## Si dangling bond (backed by two Si and one O) near the interface of SiO2 on Si(001) under 1.5% biaxial compression, at a depth of 0.8 Å in the Si from interface 2
TASK results
remark: one site in one model; the same calculation in HSE06 failed its lab check
energy of the +1/0 charge transition level above the valence-band maximum of silicon: 0.24 eV